Calculated properties

crystal & case & theory & remark & mixing energy relative to isostructural PtPdSe$_{2}$S$_{2}$ and PtPdSe$_{2}$Te$_{2}$ sheets [meV/atom] \\
\hline
ordered PtPdSe$_{2}$Te$_{1.5}$S$_{0.5}$ & isolated sheet & MS2 & doubtful: it includes the strain energy of another functional's geometry & 6.050 \\
ordered PtPdSe$_{2}$Te$_{0.5}$S$_{1.5}$ & isolated sheet & PET-OMAD-S (machine-learned potential) & - & 4.461 \\